Formula & System & Theory & Remark & Transition-state energy relative to the separated reactants [eV] \\
\hline
SiOCH model surface of methylated a-SiO2 (2.8 Si-CH3/nm², 1.4 OH/nm²) & reaction O-H* + TiI4 → O-TiI3* + HI, 1.45 nm² periodic slab model & ωB97M-V//r²SCAN+rVV10 with a CCSD(T) cluster correction & r2SCAN+rVV10 missed its lab check on barriers; one patch of a glass that a learned potential made; the slab may have a lower form & -0.06 \\